DFT results

1:2 ordered perovskite Ba3MgTa2O9, substitutional Mo impurity at the Ta site (Mo_Ta), substituted fraction x = 1/6
functional: HSE06
remark: doubtful: differences from other cells or methods may come from unequal k-meshes, smearings or other settings
largest atomic spin magnetic moment: 0.561 μ_B